{"formula": "MoB", "sg": "I41/amd", "case": "(100) surface, 6.2 Å film", "xc": "r2SCAN+SOC", "remark": "doubtful: it includes the strain energy of another functional's geometry", "surface energy γ [J/m2]": 3.79}
{"formula": "rhombohedral La2CuAl6Si4(10-11) slab", "sg": "#166", "case": "film 10.8 angstroms in thickness", "xc": "r2SCAN", "surface energy γ [J/m2]": 1.19}